With r2SCAN, we obtain for hexagonal boron nitride ((0001)-plane biaxial strain: +3%, cell clamped out of plane) (remark: doubtful) a hole effective mass m_h* harmonically averaged over directions of 1.145 mₑ.

With PBEsol, we obtain for KLaHf2O6 (Amm2, No. 38) (under an applied pressure of 8 GPa) (remark: doubtful) a hole effective mass m_h* harmonically averaged over directions of 1.276 mₑ.

With LDA, we obtain for cubic perovskite cesium cadmium fluoride (Pm-3m, No. 221) (under biaxial strain of -2.4% in the (001) plane) (remark: doubtful) a hole effective mass m_h* harmonically averaged over directions of 0.858 mₑ.

With mBJ, we obtain for YScAl2O6 (P-3m1, No. 164) a hole effective mass m_h* harmonically averaged over directions of 1.415 mₑ.

With r2SCAN, we obtain for sillimanite (Al2SiO5) (Pnma) (+1.6% biaxial strain in the (100) plane) a hole effective mass m_h* harmonically averaged over directions of 2.451 mₑ, an E_strain of 5.252 meV/atom and a mean in-plane stress σ_∥ (positive = tensile) of 5.190 GPa.

Calculations on W4S3Se4Te (Cm, No. 8) ([010] axis strained uniaxially by +0.8%) with r²SCAN+D3(BJ) yield a hole effective mass m_h* harmonically averaged over directions of 0.822 mₑ, an E_strain of 0.766 meV/atom and a uniaxial stress (+ tensile, − compressive) of 1.557 GPa.

With PBE, we obtain for SnSi2O6 (C222, No. 21) (remark: doubtful) a hole effective mass m_h* harmonically averaged over directions of 1.946 mₑ.

With PBEsol, we obtain for In2GaBP4 (Pm, No. 6) (remark: doubtful: the gap is so narrow that the bands may be inverted) a hole effective mass m_h* harmonically averaged over directions of 0.204 mₑ.

With PBEsol, we obtain for anti-CdCl2-type cesium oxide (under biaxial strain of -2.25% in the (0001) plane) a hole effective mass m_h* harmonically averaged over directions of 2.250 mₑ, an E_strain of 3.465 meV/atom and a mean in-plane stress σ_∥ (positive = tensile) of -0.707 GPa.

With r2SCAN, we obtain for Cu3NbSe3S (R3m, No. 160) ((11-20)-plane biaxial strain: +2%, cell clamped out of plane) a hole effective mass m_h* harmonically averaged over directions of 0.682 mₑ, an E_strain of 4.958 meV/atom and a mean in-plane stress σ_∥ (positive = tensile) of 1.714 GPa.

Calculations on RbMg2BO3F2 (R32, No. 155) with PBE yield a hole effective mass m_h* harmonically averaged over directions of 3.677 mₑ.

Calculations on BaPbZr2O6 (Cmmm, No. 65) with PBE (remark: doubtful) yield a hole effective mass m_h* harmonically averaged over directions of 0.593 mₑ.

Calculations on a sheet of ZrTiSn2S8 (+2% biaxial strain in its plane) with PBE (remark: doubtful: the gap is so narrow that the bands may be inverted) yield a hole effective mass m_h* harmonically averaged over directions of 0.344 mₑ.

Calculations on zinc-blende hafnium carbide ([001] axis strained uniaxially by +3%) with GLLB-SC (remark: doubtful) yield a hole effective mass m_h* harmonically averaged over directions of 0.885 mₑ.

Calculations on InGa4P3Sb2 (Cm, No. 8) with PBEsol yield a hole effective mass m_h* harmonically averaged over directions of 0.080 mₑ.

With PBEsol, we obtain for Sr2ZnWO6 (P21/c) (remark: doubtful) a hole effective mass m_h* harmonically averaged over directions of 0.801 mₑ.

Calculations on B4N3P (Cm) (+0.75% biaxial strain in the (001) plane) with PBE yield a hole effective mass m_h* harmonically averaged over directions of 0.372 mₑ, an E_strain of 1.649 meV/atom and a mean in-plane stress σ_∥ (positive = tensile) of 4.695 GPa.

Calculations on Pb4Mg4S7Se (Cm, No. 8) (under biaxial strain of +0.5% in the (100) plane) with PBEsol yield a hole effective mass m_h* harmonically averaged over directions of 0.385 mₑ, an E_strain of 0.152 meV/atom and a mean in-plane stress σ_∥ (positive = tensile) of 0.210 GPa.

With GFN1-xTB (tight binding), we obtain for ordered W0.5Mo0.5S2 (R3m, No. 160) (remark: doubtful: it relaxed to a cell whose proportions differ from the given one's by over 8%) a hole effective mass m_h* harmonically averaged over directions of 0.662 mₑ.

With LDA, we obtain for Hf2S3Se (P3m1) (+1.12% shear strain between [0001] and [11-20]) a hole effective mass m_h* harmonically averaged over directions of 0.280 mₑ.

Calculations on InBiS2 (P3m1) with PBEsol yield a hole effective mass m_h* harmonically averaged over directions of 0.554 mₑ.

With PBEsol, we obtain for K2NaGaAs2 (Ibam, No. 72) (under biaxial strain of -3% in the (001) plane) (remark: doubtful) a hole effective mass m_h* harmonically averaged over directions of 0.375 mₑ.

With optB88-vdW, we obtain for a 2D sheet of PbSnO2 (in-plane uniaxial ε = +2%, ⊥ shortest lattice translation, other dimensions kept constant) a hole effective mass m_h* harmonically averaged over directions of 3.972 mₑ.

Calculations on InGa2Al2As5 (R3m, No. 160) with r2SCAN yield a hole effective mass m_h* harmonically averaged over directions of 0.193 mₑ.